Computed values

tetragonal CsScBrCl2 [P4/mmm, No. 123] by PBE (remark: doubtful: the cell and its end members may not have kept one structure) -> ΔE_mix vs. Pm-3m CsScBr3 and Pm-3m CsScCl3 5.993 meV/atom